formula	space group	system	functional	remark	result
hexagonal Sn(0001) surface	P6₃/mmc	H-terminated 23.0 Å slab	PBE	doubtful	DOS near EF (about ±0.2 eV) 0.030 states/eV per atom
β-tin Si(001) surface	I4₁/amd	t_film = 22.4 Å	PBE	-	DOS near EF (about ±0.2 eV) 0.373 states/eV per atom
monoclinic Au₄MnSc	C2/m	-	PBE	-	DOS near EF (about ±0.2 eV) 0.425 states/eV per atom; spin polarization near EF 17.91 %; maximum atom-resolved spin moment 3.949 μ_B
orthorhombic NbTiGe₄(110) surface	F222	t_film = 8.6 Å	r²SCAN	-	DOS near EF (about ±0.2 eV) 0.632 states/eV per atom